Calculated properties

[r2SCAN+rVV10] TlNaTeCl₆ (space group P312): V/N = 31 Å³ per atom
[r2SCAN] AlMgCa (space group Cmcm): V/N = 24 Å³ per atom